Calculated properties

## PuOCl (100) surface (P4/nmm, #129), film thickness 9.8 Å
PBEsol+U+SOC results
remark: doubtful: it includes the strain energy of another functional's geometry
surface formation energy: 0.81 J m⁻²

## ZnCdMg2O4 (100) surface (I-42m, #121), film thickness 4.7 Å
r2SCAN meta-GGA results
electron affinity: 5.74 eV

## Mg2Zn5Te7 (Imm2), neutral Mg vacancy, 28-atom cell
TASK results
remark: doubtful
total spin magnetic moment of the cell: 0.043 μ_B

## Cu3PdLa2As4 (P-4m2, #115), O_i⁰ center, pure-element reservoirs, 30-atom supercell
r2SCAN meta-GGA results
ΔE_f: -2.02 eV

## Ti8CN4 (P-4m2), Hf substituting for Ti (site 4 of 4), 1 in 16
DFT (PBEsol) results
average DOS within approximately ±0.4 eV of the Fermi level: 0.511 states/eV per atom

## Ni2SrP2 (I4/mmm, #139)
MACE-MPA-0 (machine-learned potential) results
E_form: -0.79 eV per atom

## B20 NiSi, vanadium at the Si position, substitution level 1/16
SCAN+rVV10 results
remark: doubtful: it includes the strain energy of another functional's geometry
energy of substitution: -0.12 eV

## Ag2GeSTe2 (Cmc21)
r2SCAN meta-GGA results
E_form: -0.13 eV per atom

## TiZrMn4Se8 (P-1, #2)
r2SCAN meta-GGA results
D_calc: 5.364 g/cm^3
average distance from each atom to its closest neighbor: 2.596 Å
lattice parameter a: 7.056 Å
b: 7.274 Å
unit-cell parameter c: 7.602 Å
avg. distance from Ti to its 6 NNs: 2.622 Å

## Al2AgAu2Mg (P-3m1, #164)
DFT (PBEsol) results
average DOS within approximately ±0.2 eV of the Fermi level: 0.254 states/eV per atom

## PtCa2SrBa (P4/mmm, #123), Ca_Ba⁰ center, periodic cell with 30 atoms
r2SCAN meta-GGA results
mean radial displacement of the defect's first coordination shell (positive outward): -0.082 Å
maximum displacement of a host atom from its unrelaxed position: 0.099 Å

## Cu3Au-type SnPt3, Be_Sn center, substitution level 1/8
r2SCAN+SOC results
average DOS within approximately ±0.4 eV of the Fermi level: 0.385 states/eV per atom

## Hf4SiC2 (P2_1/m, #11), B_C center, substitution level 1/8
r2SCAN+SOC results
average DOS within approximately ±0.4 eV of the Fermi level: 0.389 states/eV per atom

## Y4SnC2Bi (P-6m2, #187), V_Y⁰ center (site 1 of 2), periodic cell with 32 atoms
r2SCAN meta-GGA results
mean radial displacement of the defect's first coordination shell (positive outward): 0.223 Å
maximum displacement of a host atom from its unrelaxed position: 0.269 Å

## In8RhCa2 (P4/mmm, #123), V_Ca⁰ center, pure-element reservoirs, 33-atom supercell
r2SCAN meta-GGA results
ΔE_f: 1.93 eV

## AuBa2O2Cl (R-3m, #166), V_Au⁰ center, periodic cell with 42 atoms
DFT (PBEsol) results
total spin magnetic moment of the cell: 0.986 μ_B
highest spin moment of any atom: 0.060 μ_B